First-principles data

crystal & space group & case & theory & remark & result \\
\hline
demicheleite-(I) (bismuth sulfide iodide) & - & neutral bismuth-site vacancy, 24-atom supercell, referenced to the pure elements & rev-vdW-DF2 & - & E$_{form}$ 3.1 eV \\
(1 1 0)-oriented MgSc$_3$Fe$_2$ surface & P4/mmm & 11.0 Å thick & r²SCAN & - & mean nearest-neighbour distance 2.705 Å; vertical distance between the film's topmost and bottommost nuclei 9.794 Å; shortest nearest-neighbor distance 2.588 Å \\
kaliochalcite (KH$_3$Cu$_2$S$_2$O$_{10}$) & - & - & HISS & doubtful & computed largest E$_g$ near the Fermi energy 5.050 eV \\
MgZn$_4$S$_3$Te$_2$ & Cm & neutral tellurium-site vacancy (next to 3 Mg and 1 Zn), 30-atom host supercell & GW (G0W0 from r2SCAN) & - & computed largest E$_g$ near the Fermi energy 1.207 eV; computed E$_{LUMO}$ − E$_{HOMO}$ 1.207 eV \\
(11$\bar{2}$0)-oriented SnSi$_3$CGe$_3$ surface & R3m & 5.7 Å thick & PBEsol & - & work function φ 4.9 eV \\
MnAlSi & P4/nmm & lead-for-aluminum substitution, 1 out of 8 & PET-OMat-S (machine-learned potential) & - & ΔE$_{sub}$ 2.0 eV \\
Al$_3$InGa$_2$Te$_6$ & Cm & - & PBEsol & - & formation energy per atom -0.3 eV/atom \\
TiMo$_5$IrAg & Pmm2 & gold-for-silver substitution, 1 out of 4 & HSE06 & - & DOS within ~0.4 eV of E$_F$ 0.708 states/eV per atom \\
hafnon (hafnium orthosilicate) & - & tungsten-for-silicon substitution, 1 out of 8 & LDA & - & total magnetic moment per cell 2 Bohr magnetons; highest spin magnetic moment among all atomic sites 1.271 Bohr magnetons \\
CrGaF$_4$ & C2/c & zinc-for-gallium substitution, 1 out of 6 & r²SCAN & - & cell length a 12.39 Å; unit-cell parameter b 4.954 Å; unit cell dimension c 5.425 Å; avg. dopant–NN distance (4 neighbors) 1.927 Å; volume change per atom 1.062 % \\
Ca$_2$MgSbBi & Cmc2$_1$ & neutral magnesium-site vacancy, 30-atom host supercell & HSE06 & - & computed largest E$_g$ near the Fermi energy 0.633 eV; computed E$_{LUMO}$ − E$_{HOMO}$ 0.000 eV \\
H4Hg2N2BrCl & Pmm2 & - & SG4 & - & mean clamped-ion dielectric constant 3.978; directionally averaged long-wavelength refractive index 1.994 \\
SrCaNCl & R3m & (11-20) surface, 3.7 Å film & HISS & - & computed lowest direct band-gap energy E$_{dir}$ 1.937 eV \\
(0 1 0)-oriented Sc$_2$V$_2$O$_7$ surface & C2/m & 13.3 Å thick & mTASK & - & net spin moment 0.2 μB per atom \\
Co$_2$Ni$_3$Al$_3$ & Amm2 & - & PBEsol & - & mean bond length at the Ni site for 8-fold coordination 2.478 Å \\
niobium monoxide (NbO) & Pm$\bar{3}$m & barium-for-niobium substitution, 1 out of 12 & GAM & - & DOS within ~0.4 eV of E$_F$ 0.363 states/eV per atom \\
(0 0 1)-oriented Bi$_2$SO$_6$ surface & C2/c & 15.6 Å thick & HISS & doubtful: it includes the strain energy of another functional's geometry & surface energy γ 0.3 J m-2 \\
La$_2$Ga$_2$Sn & P4/mbm & neutral lanthanum on the gallium site, 30-atom host supercell & r²SCAN & - & DOS within ~0.4 eV of E$_F$ 0.603 states/eV per atom \\
Ta$_3$NbNi$_4$Si$_4$ & Pm & - & PBEsol & - & atomic volume 13 Å³ per atom \\
(0 1 0)-oriented Cs$_2$In$_2$As$_2$O surface & C2/m & 4.3 Å thick & r²SCAN & - & conduction band minimum below the vacuum level 1.6 eV \\
lanthanum dititanate (La$_2$Ti$_2$O$_7$) & C2/m & (1 1 0) slab, 5.8 Å thick & vdW-DF-cx & - & E$_{vac}$ − E$_{VBM}$ 5.8 eV \\
MgRh$_2$ & Fd$\bar{3}$m & lead-for-magnesium substitution, doped with 6.25% lead & HSE06 & - & DOS within ~0.4 eV of E$_F$ 0.565 states/eV per atom \\
sanguite (potassium trichlorocuprate(II)) & - & - & r²SCAN & not the ground state & highest spin magnetic moment among all atomic sites 0.553 Bohr magnetons \\
Nb$_2$Se & - & tungsten-for-niobium substitution (13-fold site) in a sheet, 1 out of 16 & HSE06 & - & computed E$_{LUMO}$ − E$_{HOMO}$ 0.000 eV \\
Sc$_2$AsSb & P4/mmm & selenium-for-arsenic substitution, 1 out of 8 & MGGAC & - & DOS within ~0.4 eV of E$_F$ 0.157 states/eV per atom \\
Mg$_2$Pt$_3$Pd$_2$ & C2/m & copper-for-platinum substitution (next to 3 Mg, 5 Pd and 4 Pt), 1 out of 12 & HSE06 & - & DOS within ~0.4 eV of E$_F$ 0.371 states/eV per atom \\
In4GaAsSb4 & Imm2 & - & r²SCAN & - & cell length a 4.516 Å; unit-cell parameter b 4.516 Å; unit cell dimension c 31.91 Å \\
TiW3 & Fm-3m & (110) surface, 11.1 Å film & HSE06 & - & work function φ 4.9 eV \\
thallium hexafluoroantimonate (TlSbF$_6$) & C2/m & (1 0 0) slab, 11.4 Å thick & PBEsol & - & E$_{vac}$ − E$_{VBM}$ 8.4 eV \\
SnGeSi2O8 & P-4 & neutral Ge-on-Si antisite, 24-atom cell & HISS & - & computed largest E$_g$ near the Fermi energy 6.567 eV; computed E$_{LUMO}$ − E$_{HOMO}$ 6.567 eV \\
Co$_7$Al & Fm$\bar{3}$m & neutral aluminum-site vacancy, 32-atom host supercell & r²SCAN & - & DOS within ~0.4 eV of E$_F$ 0.815 states/eV per atom; spin polarization near E$_F$ -64.37 %; total magnetic moment per cell 48.27 Bohr magnetons; highest spin magnetic moment among all atomic sites 1.926 Bohr magnetons \\
Hf$_2$TiSe$_6$ & P$\bar{3}$1m & two-dimensional structure, 4 monolayers & r2SCAN+D3(BJ) & - & E$_{vac}$ − E$_{VBM}$ 5.7 eV \\